With r2SCAN+rVV10, we obtain for a free-standing (112) film of 8 cation layers cut from tetragonal (P42/nmc) Hf0.5Zr0.5O2 (indexed on a 3.6 × 3.6 × 5.2 Å cell, Hf and Zr in alternate planes, with 2 H2O taken up on each face per 37 Å² cell) (remark: the same calculation in HSE06 missed its lab check; it may have no barrier to the lower form; sensitive to the arrangement of H; only metastable; the k-mesh can miss a band edge) a bulk-based ionization potential (IP) of the surface with higher E_vac of 6.95 eV and an ionisation energy I from bulk E_v at the face with lower E_vac of 6.49 eV. With r2SCAN+rVV10, we obtain for an isolated slab with 6 metal-atom layers built from bulk antipolar Pbca ZrO2 in the (001) orientation (indices referred to a 10.1 × 5.3 × 5.1 Å cell, clean surfaces, 2 Y substituting for Zr and 1 O vacancy per 53 Å² surface cell, dopants in the second cation layer from the surface) (remark: not checked against measurements; the k-mesh can miss a band edge) an ionization potential (IP) at the face nearest the dopants of 7.80 eV, an ionisation energy of the far face of 6.70 eV, a surface electron affinity on the side of the slab closer to the dopants of 4.21 eV, an electron affinity (EA) at the face farther from the dopants of 3.12 eV and a theoretical VBM–CBM gap (counting any surface states) of 3.6 eV. With one-shot HSE06 on r2SCAN+rVV10 orbitals and geometries, we obtain for an unsupported (001) nanosheet of 10 cation layers taken from the Pbcn polymorph of SnO2 (isostructural with α-PbO2) (clean slab, indexed to a 4.7 × 5.7 × 5.2 Å bulk cell) (remark: this method missed its lab check; the k-mesh can miss a band edge) an ionization energy (IE) from the bulk VBM to the mean vacuum level of the two faces of 9.13 eV. With one-shot HSE06 on r2SCAN+rVV10 orbitals and geometries, we obtain for a polar o-phase (Pca21) HfO2 (100) film with 6 layers of metal ions and vacuum on both sides (polar axis c, 1×2 cell, bare, doped with 1 Ta for Hf and 1 N for O per 51 Å² cell, dopants in the middle layers) (remark: not checked against measurements; the doped film is only metastable; the k-mesh can miss a band edge) an ionization potential (IP) at the face with the higher vacuum level of 8.40 eV, a surface ionization potential on the side where the vacuum level lies lower of 8.36 eV, an electron affinity (E_vac − E_C), higher-E_vac face of 3.24 eV, an electron affinity E_ea of the termination with the lower vacuum energy of 3.21 eV and a theoretical VBM–CBM gap (counting any surface states) of 5.2 eV. With r2SCAN+rVV10, we obtain for the 6-cation-layer free-standing (10-10) slab of hexagonal wurtzite ZnO (P63mc) (2×1 lateral cell (34 Å²), no adsorbates, 1 substitutional Ca at Zn sites, dopants in the film centre) (remark: not checked against measurements; the k-mesh can miss a band edge) an ionization potential (IP) at the face with the higher vacuum level of 5.98 eV, a surface ionization potential on the side where the vacuum level lies lower of 5.84 eV, an electron affinity (E_vac − E_C), higher-E_vac face of 4.84 eV, an electron affinity E_ea of the termination with the lower vacuum energy of 4.70 eV and a theoretical VBM–CBM gap (counting any surface states) of 1.1 eV. With r2SCAN+rVV10, we obtain for a free-standing (-111) slab of monoclinic (P21/c) HfO2 with 6 cation layers (with 2 H2O taken up on each face, doped with 2 N for O and 1 O vacancy per 44 Å² cell, dopants in the outermost cation layer) (remark: not checked against measurements; sensitive to the arrangement of H; the k-mesh can miss a band edge) an ionization potential (IP) at the face nearest the dopants of 5.67 eV, an ionisation energy of the far face of 6.46 eV, a surface electron affinity on the side of the slab closer to the dopants of 1.12 eV, an electron affinity (EA) at the face farther from the dopants of 1.90 eV and a theoretical VBM–CBM gap (counting any surface states) of 4.5 eV. Calculations on a polar o-phase (Pca21) Hf0.5Zr0.5O2 (100) film with 6 layers of metal ions and vacuum on both sides (P along c, Hf/Zr alternating planes, 1×2, bare, 1×Ca_Hf and 1×V_O per 51 Å² cell, dopants in cation layer 2 from the undoped film's lower-vacuum-level face) with r2SCAN+rVV10 (remark: not checked against measurements; includes a move of the O vacancy to the surface; the k-mesh can miss a band edge) yield an ionization energy of the face with the higher pre-doping vacuum level of 7.59 eV, an ionization energy of the face with the lower pre-doping vacuum level of 7.28 eV, a χ at the face whose vacuum level was higher before doping of 3.43 eV, an electron affinity at the face with the lower pre-doping vacuum level of 3.13 eV and a theoretical VBM–CBM gap (counting any surface states) of 4.2 eV. Calculations on a free-standing (0001) film of hexagonal La2O3, space group P-3m1, 6 cation layers thick (subsurface-doped with 1 Sc for La per 53 Å² cell (second cation layer), 2×2, clean, cell for indices 3.9 × 3.9 × 6.1 Å) with r2SCAN+rVV10 (remark: not checked against measurements; the k-mesh can miss a band edge) yield an ionization potential (IP) at the face nearest the dopants of 5.35 eV, an ionisation energy of the far face of 5.21 eV, a surface electron affinity on the side of the slab closer to the dopants of 1.50 eV, an electron affinity (EA) at the face farther from the dopants of 1.36 eV and a theoretical VBM–CBM gap (counting any surface states) of 3.9 eV. With one-shot HSE06 on r2SCAN+rVV10 orbitals and geometries, we obtain for a free-standing (-111) film of 6 cation layers cut from monoclinic (P21/c) Hf0.5Zr0.5O2 (Hf and Zr in alternate planes, bare, doped with 2 Lu for Hf and 1 O vacancy per 44 Å² cell, dopants in the middle layers) (remark: not checked against measurements; the k-mesh can miss a band edge; 4f levels left out) an ionization potential (IP) at the face with the higher vacuum level of 7.59 eV, a surface ionization potential on the side where the vacuum level lies lower of 7.55 eV, an electron affinity (E_vac − E_C), higher-E_vac face of 2.70 eV, an electron affinity E_ea of the termination with the lower vacuum energy of 2.66 eV and a theoretical VBM–CBM gap (counting any surface states) of 4.9 eV. With r2SCAN+rVV10, we obtain for a free-standing (001) film of 6 cation layers cut from polar orthorhombic (Pca21) ZrO2 (polar axis c, 1×2 cell, with 2 × (OH⁻ added on the positive face and H⁺ added on the negative face), doped with 1 Mg for Zr and 1 O vacancy per 53 Å² cell, dopants in the outermost cation layer at the polarization's negative face) (remark: not checked against measurements; sensitive to the arrangement of H; the k-mesh can miss a band edge) an ionisation potential at the positive polar surface of 6.45 eV, an ionization energy (IE) at the face with negative polarization charge of 6.58 eV, an E_vac − E_CBM at the positive polar face of 2.67 eV, an EA of the negatively polarized surface of 2.80 eV and a theoretical VBM–CBM gap (counting any surface states) of 3.8 eV. With one-shot HSE06 on r2SCAN+rVV10 orbitals and geometries, we obtain for a polar o-phase (Pca21) HfO2 (100) film with 6 layers of metal ions and vacuum on both sides (P ∥ c, bare 1×2 slab cell, 1 Ba-for-Hf substitution(s) and 1 O vacancy per 51 Å², dopants mid-film) (remark: not checked against measurements; the k-mesh can miss a band edge) an ionization potential (IP) at the face with the higher vacuum level of 8.44 eV, a surface ionization potential on the side where the vacuum level lies lower of 7.49 eV, an electron affinity (E_vac − E_C), higher-E_vac face of 3.75 eV, an electron affinity E_ea of the termination with the lower vacuum energy of 2.80 eV and a theoretical VBM–CBM gap (counting any surface states) of 4.7 eV. With r2SCAN+rVV10, we obtain for a free-standing (001) film of 6 cation layers cut from polar orthorhombic (Pca21) ZrO2 (polar axis c, 1×2 cell, with 2 × (OH⁻ added on the positive face and H⁺ added on the negative face), doped with 1 Ba for Zr and 1 O vacancy per 53 Å² cell, dopants in the middle layers) (remark: not checked against measurements; sensitive to the arrangement of H; the k-mesh can miss a band edge) an ionisation potential at the positive polar surface of 6.41 eV, an ionization energy (IE) at the face with negative polarization charge of 5.81 eV, an E_vac − E_CBM at the positive polar face of 2.64 eV, an EA of the negatively polarized surface of 2.04 eV and a theoretical VBM–CBM gap (counting any surface states) of 3.8 eV.